Calculated properties

DFT (r2SCAN) run on NiAl (Pm-3m), free-standing 0.72 nm thick (100) film, 5 atomic layers, both faces Al-terminated (remark: not checked against measurements) finished: per-atom excess energy E_exc vs. bulk (0 K, extra atoms vs. Al metal) = 0.308 eV per atom, surface energy per nominal area at 0 K (excess atoms referenced to Al metal) = 1.50 J/m2
DFT (r2SCAN) run on VSi2 (P6222, no. 180), freestanding 0.74 nm thick membrane with (10-10) surface orientation, made, atomic layers: 11, termination: Si on both faces, as-cut spacing to next Si layer: 0.64 Å (remark: not checked against measurements) finished: energy per atom relative to the bulk crystal at 0 K (excess atoms referenced to diamond-structure Si) = 0.437 eV per atom, 0 K surface excess energy per nominal area with a diamond-cubic silicon reservoir for off-stoichiometric atoms = 2.08 J/m2
PBEsol on rescaled r2SCAN geometries run on AlRh (Pm-3m, no. 221), freestanding 2.95 nm thick membrane with (110) surface orientation, made, 14 ML thick (remark: not checked against measurements) finished: excess energy with respect to bulk at 0 K = 0.112 eV per atom, excess energy per unit nominal surface area at 0 K = 2.01 J/m2
DFT (r2SCAN) run on IrSi (Pnma), free-standing 0.42 nm diameter [001] nanowire, 6 atoms per repeat, as Ir3Si3 (remark: not checked against measurements; partly reconstructed from the ideal cut; magnetic here, unlike the bulk, perhaps spuriously) finished: excess energy with respect to bulk at 0 K = 1.923 eV per atom, excess energy per unit nominal surface area at 0 K = 2.26 J/m2